First-principles data

Crystal, Symmetry, Case, Method, Remark, Result
bare molybdenum(110), -, "reaction [C4H9S]* + SiH3(NiPr2) → NiPr2* + [C4H9S]SiH3 (SiH3(NiPr2) = (diisopropylamino)silane) at a full inhibitor layer of butanethiol (bound by BuSH → C4H9S* + ½ H2; 5.9 per nm²), 1.54 nm² cell", optB88-vdW//r2SCAN+rVV10, "not checked against measurements; from a constrained structure, not a true saddle", ΔE‡ relative to the separated reactants 7.45 eV; energy barrier with respect to the adsorbed state 8.02 eV
reaction RuCp2* → Ru(Cp)* + (Cp)* on Ru(10-15), -, -, RPBE//rev-vdW-DF2, this method puts whole depositions too far uphill, ΔE of reaction with adsorbates at infinite separation -2.12 eV
"CF3COOH adsorbed on Ir(111), with a quarter layer of O in fcc hollows (2×2)", -, "coverage 0.98 per nm², reacted: split into C2O2F3 (on Ir) and H (on O), 1 O-H bond opened", r2SCAN+rVV10, not checked against measurements; other products may be lower, E_ads for reactive adsorption from the gas phase (negative if exothermic) -1.54 eV
Si2H6 adsorbed on amorphous Al2O3 with 7.2 F per nm², -, "coverage 0.90 per nm², intact", r2SCAN+rVV10, "one small patch, and a learned potential made the glass; the surface is metastable, as it has a lower form", change in vacuum level on adsorption -0.58 eV
a-Si₃N₄ surface bearing 4.3 NH₂ groups and 4.3 NH groups per nm², -, "reaction Ru(C6H6)(chd) → Ru(C6H6)* + chd (Ru(C6H6)(chd) = (benzene)(1,3-cyclohexadiene)ruthenium), 1.16 nm² cell, gas at 10 Pa", transition-state theory on r2SCAN+rVV10, "this method missed its lab check on sticking probabilities; a lower path may exist; an upper limit; from a constrained structure, not a true saddle; its edge-sharing tetrahedra may be unusually reactive; one patch of a glass that a learned potential made; the slab has a lower form; with estimated vibrations", "Arrhenius activation energy at 250 °C, relative to the adsorbed state 2.68 eV; log10 of the prefactor of the reaction from the adsorbed state in s⁻¹ at 250 °C 13.3; log10 of the surface reaction rate constant relative to the adsorbed state, k in s⁻¹, T = 250 °C -12.5; log10 of the reaction probability per impingement at T = 250 °C -22.8"
two-atom system of uncharged Zr and Cs in free space, -, "lowest electronic state found, relative to the separate atoms", scalar-relativistic r2SCAN, not checked against measurements; r2SCAN's free Zr atom has a configuration that isn't the lowest in CCSD(T), pair interaction energy at an interatomic distance of 1.1 Å 189.5 eV; pair interaction energy at an interatomic distance of 1.2 Å 131.3 eV; pair interaction energy at an interatomic distance of 1.3 Å 91.54 eV; pair interaction energy at an interatomic distance of 1.4 Å 63.44 eV; pair interaction energy at an interatomic distance of 1.5 Å 44.03 eV; pair interaction energy at an interatomic distance of 1.6 Å 30.55 eV
OSG (SiCOH) with one methyl group per Si atom (modeled as Si₂₂C₂₂O₃₃H₆₆), -, "one H2O molecule, at one cell's bottleneck, centred 1.65 Å from the nearest atom of the undisturbed glass, closest contact H to H 2.07 Å", rev-vdW-DF2 on r2SCAN+rVV10 geometries, not checked against measurements; the glass is a bond-switching model; a lower path may be missing, "bottleneck energy of the easiest permeation path through the glass, relative to the permeant in vacuum -0.03 eV; diffusion activation energy ED (maximum along the most favourable pathway through the glass, measured from the most stable site) 0.50 eV"
diamond cubic Si, Fd-3m, "S on Si's site next to interstitial Cl, net spin 0 μB at charge +1 and 1 μB at charge 0", DFT-r2SCAN, it has rearranged away from the named sites; this method missed its lab check, (0/1+) donor level above the valence band 0.65 eV; (0/1+) donor level below the conduction band 0.12 eV
In-Zn-O in the amorphous phase (In:Zn at. ratio 1:1), -, "O atom (bonded to 4 In; 2.97 Å from the defect) at interstitial H (charge -1; as H on metal; nearest metals Zn at 1.7 Å, In at 1.9 Å, Zn at 2.5 Å, Zn at 3.2 Å and In at 3.3 Å)", HSE06 on r2SCAN geometries, such values missed their lab check; a learned potential made the glass; usually not the lowest form at this charge, ¹⁷O C_Q 1.22 MHz
amorphous SiO2 with 4.1 OH per nm², -, "bis(ethylbenzene)molybdenum adsorbed on a full inhibitor layer of acetic acid (bound by AcOH + OH* → C2H3O2* + H2O; 3.4 per nm²), 1.45 nm² cell", transition-state theory on r2SCAN+rVV10, not checked against measurements; one patch of a glass that a learned potential made; the slab has a lower form; with estimated vibrations, Arrhenius parameter Ea of molecular desorption at 250 °C 0.59 eV; log10 of the pre-exponential factor for molecular desorption in s⁻¹ at 250 °C 18.4; common logarithm of k_des in s⁻¹ for the molecularly adsorbed species leaving intact at 150 °C 11.4; common logarithm of k_des in s⁻¹ for the molecularly adsorbed species leaving intact at 250 °C 12.7
a-In–Ga–Zn–O with cation ratio In:Ga:Zn = 1:3:2, -, "Ga atom (with a share of the trapped electrons; neighbours O at 1.88, 1.90 and 1.98 Å; nearest metal Ga at 2.57 Å; 1.41 Å from the defect) at an O vacancy (charge 0; the missing O was bonded to 3 Ga; nearest metals Ga at 1.4 Å, Ga at 1.7 Å, Ga at 1.9 Å, Zn at 3.5 Å and Zn at 3.5 Å)", HSE06 ΔSCF on r2SCAN geometries, not checked against measurements; a learned potential made the glass, ΔBE(Ga 2p) relative to the Ga mean in the defect-free film -0.10 eV
gas-phase dissociative electron attachment e⁻ + Zn(OMe) → Zn + OCH3⁻, -, -, B2GP-PLYP-D3(BJ)//ωB97X-D3(BJ), not checked against measurements, 0 K thermochemical threshold energy -0.31 eV
two-atom system of uncharged Ge and Hg in free space, -, "lowest electronic state found, relative to the separate atoms", scalar-relativistic LDA, not checked against measurements, pair interaction energy at an interatomic distance of 0.35 Å 8816.2 eV; pair interaction energy at an interatomic distance of 0.4 Å 6058.2 eV; pair interaction energy at an interatomic distance of 0.45 Å 4279.8 eV; pair interaction energy at an interatomic distance of 0.5 Å 3059.4 eV; pair interaction energy at an interatomic distance of 0.6 Å 1607.3 eV; pair interaction energy at an interatomic distance of 0.7 Å 905.3 eV
monoclinic (P21/c) HfO2 with Sr on 3.12% of the cation sites and compensating vacancies on 1.56% of the O sites, -, "clamped to the polar phase's (001) plane at -3% biaxial strain, in its own lowest orientation, one quasi-random Hf31SrO63 cell", r2SCAN+rVV10, -, crystallographic density 10.397 g cm⁻³; effective polar vibrational mode frequency 361 1/cm
gas-phase reaction NbF4(NEt2) → NbF4 + NEt2, -, -, PBE0-D3(BJ), -, Nb-N internuclear distance to the outgoing ligand in the undissociated reactant 1.903 Å; total Mayer-Wiberg bond order to the leaving ligand 1.19; relaxed force constant of the bond that breaks 415 N/m; net Bader charge on the leaving group in the reactant -0.29 e; unrelaxed electronic dissociation energy 408 kJ mol⁻¹
reactant complex (RC) for the abstraction ZnCl₂(g) + CH₃(g) → ZnCl(g) + CH₃Cl(g), -, doublet, ωB97X-D3(BJ), -, interatomic distance R(Zn-Cl) for the bond cleaved during the reaction 2.11 Å; Mayer bond order of the Zn–Cl bond broken in the reaction 1.04; C–Cl distance (bond formed in the reaction) 3.45 Å; C-Cl MBO (bond formed on reaction) 0.00